* Y2H2BrI3 (P3m1), neutral Li interstitial, 32-atom cell, from the pure elements: r²SCAN+D3(BJ) defect formation energy 0.44 eV
* In4Ga3AlSe8 (P-42m), neutral Se vacancy (next to 1 Al and 1 Ga), 32-atom cell, from the pure elements: r2SCAN defect formation energy 2.57 eV
* Hf<sub>3</sub>Co<sub>4</sub>Si<sub>4</sub> (Immm), Si<sub>Co</sub><sup>0</sup>, 33-atom host supercell, chemical potentials taken from the elemental phases: HSE06 (remark: doubtful: it includes the strain energy of another functional's geometry) defect formation energy -0.12 eV
* Hf2SnGeO8 (P2/m), neutral Ge-on-Hf antisite, 24-atom cell, from the pure elements: MACE-MPA-0+D3(BJ) (machine-learned potential) defect formation energy 6.00 eV